DFT results

At the LDA level, Al4P2AsSb [P-42m, no. 111] shows an average volume per atom of 22.5 Å3/atom.